First-principles data

With rVV10, we obtain for HgGeS (space group P3m1) (-1.2% biaxial strain in the (0001) plane) a strain energy E_s of 1.132 meV atom⁻¹ and an average in-plane normal stress (+ tensile, − compressive) of -0.594 GPa.

With LDA, we obtain for SiSn (space group P63mc) (biaxially strained by -1.5% in the (0001) plane) a strain energy E_s of 6.030 meV atom⁻¹ and an average in-plane normal stress (+ tensile, − compressive) of -2.541 GPa.

Calculations on Al2SSe3Tl2 (space group P3m1) (biaxially strained by -2% in the (0001) plane) with WC yield a strain energy E_s of 7.014 meV atom⁻¹ and an average in-plane normal stress (+ tensile, − compressive) of -2.504 GPa.

Calculations on O3Rb2Te (space group P321) ((0001) in-plane biaxial strain of +1.5%, no out-of-plane cell relaxation) with r²SCAN+SOC yield a strain energy E_s of 2.025 meV atom⁻¹ and an average in-plane normal stress (+ tensile, − compressive) of 0.903 GPa.

With PBEsol, we obtain for Al2As5Ga2In (space group Cm) (biaxially strained by -2.4% in the (010) plane) a strain energy E_s of 12.19 meV atom⁻¹ and an average in-plane normal stress (+ tensile, − compressive) of -3.476 GPa.

With PBEsol, we obtain for Bi2CaO6Sn (space group R3) (uniaxial strain ∥ [11-20]: -0.5%) a strain energy E_s of 0.090 meV atom⁻¹ and an applied uniaxial stress (σ > 0 for tension) of -0.390 GPa.

Calculations on AgCuIn2Se2Te2 (space group P1) (under +2.25% shear between [010] and [100]) with PBEsol+D3 yield a strain energy E_s of 0.961 meV atom⁻¹ and a shear component of the stress tensor of 0.486 GPa.

Calculations on Ga2NP (space group R3m) (biaxially strained by -3% in the (0001) plane) with HISS yield a strain energy E_s of 23.42 meV atom⁻¹ and an average in-plane normal stress (+ tensile, − compressive) of -8.909 GPa.

With r2SCAN, we obtain for cubic S2Ti (space group Fd-3m) (under +2.25% shear between [110] and [001]) a strain energy E_s of 1.254 meV atom⁻¹ and a shear component of the stress tensor of 0.941 GPa.

With r2SCAN, we obtain for F6Tl2Zr (space group P-3m1) (biaxially strained by +1% in the (0001) plane) a strain energy E_s of 0.533 meV atom⁻¹ and an average in-plane normal stress (+ tensile, − compressive) of 0.490 GPa.

With PET-OMat-S (machine-learned potential), we obtain for IO6ScSn (space group P312) (biaxially strained by +1.2% in the (0001) plane) a strain energy E_s of 2.936 meV atom⁻¹ and an average in-plane normal stress (+ tensile, − compressive) of 2.643 GPa.

With LDA, we obtain for HgPbSe2 (space group P-4m2) (biaxially strained by +1% in the (110) plane) a strain energy E_s of 0.290 meV atom⁻¹ and an average in-plane normal stress (+ tensile, − compressive) of 0.143 GPa.